Formula  System  Method  Remark  Result
amorphous phase of InGaZnO4  reaction Ga-O + NH3 → Ga-NH2 + H-O of one molecule with one Ga-O bond, final state for a typical Ga–O bond (1.84 Å), Ga coordinated by 4 O, leaving O coordinated by 2 Ga and 1 Zn, angles to the bond 118° and 122°  r²SCAN+rVV10  a learned potential made the glass; other bonds change too; the attacked bond doesn't fully break  leaving-group distance d(Ga–O_lg) at the attacked Ga 1.98 Å; Ga–N distance (attacked atom to the molecule's N) 2.08 Å; separation between the incoming molecule's N and the transferred H 2.15 Å; distance between the leaving-group oxygen and the transferring hydrogen 0.98 Å
amorphous phase of Ga2O3  reaction Ga-O + HF → Ga-F + H-O of one molecule with one Ga-O bond, state: pre-reaction complex, site: one bond selected for low TS energy, length: 1.79 Å, attacked Ga neighbours: 4 O, leaving O neighbours: 2 Ga, bond angle at leaving O: 103°  r²SCAN+rVV10  a learned potential made the glass  leaving-group distance d(Ga–O_lg) at the attacked Ga 1.82 Å; Ga–F distance (attacked atom to the molecule's F) 2.98 Å; separation between the incoming molecule's F and the transferred H 1.01 Å; distance between the leaving-group oxygen and the transferring hydrogen 1.45 Å